Simulation summary

Compound	Case	Method	Remark	Ea from the adsorbed reactant [eV]	Activation barrier for the back reaction starting from separately adsorbed products [eV]
reaction N2H4* → 2 NH2* on Mo(110) precovered with 1.7 PhEt per nm²	1.75 nm² cell, PhEt: ethylbenzene	optB88-vdW//rev-vdW-DF2	the same calculation in rev-vdW-DF2 missed its lab check on clean surfaces' barriers; the search may have missed a lower arrangement of the layer	0.26	3.15